Simulation summary

r²SCAN gives cleavage through a sheet of interstitial H in the (10-10) plane of GaN (space group P63mc) (wurtzite structure, 3.02 H per nm² or 1 per 2 primitive cells of the plane, neutral cell, cut between atomic planes 1.84 Å apart, with Ga and N outermost on both sides, with H on the relaxed surface after cleaving) a net Bader charge of hydrogen of 0.39 e, a nearest H–N separation of 1.02 Å, a H height above the topmost host atom of 0.78 Å and a local magnetic moment on H of 0.00 Bohr magnetons.

r²SCAN gives an additional H atom in a-Ru37Ta37N26 (in one cell, at the most stable site, with nearby atoms Ta 1.88, Ta 2.00, N 2.40 Å away) (remark: a learned potential made the glass) a Bader effective charge of H of -0.51 e, an approximate V̄_H per atom of 0.2 Å3 and a largest displacement of any host atom (here Ta) of 0.37 Å.